First-principles data

Q: What does r²SCAN give for Zn2CdHg4STe6 (space group Cm)?
A: The ΔH_mix relative to Cd3Hg4STe6 (Cm) and Zn3Hg4STe6 (Cm) is 6.177 meV/atom.